{"compound": "the reaction Al(CH3)2BrCl* → Al(CH3)BrCl* + CH3* on Al-terminated Al3Ta(110)", "method": "r2SCAN+rVV10//rev-vdW-DF2", "remark": "the same calculation in rev-vdW-DF2 missed its lab check; only an estimate, as no saddle converged", "reaction barrier measured from the adsorbed reactant [eV]": 0.98}